r2SCAN+U predicts that UNpO5 (No. 15) has a calculated bandgap of 1.41 eV.
hybrid DFT (HSE06) predicts that MoI3 (P63/mcm) has a calculated bandgap of 2.58 eV.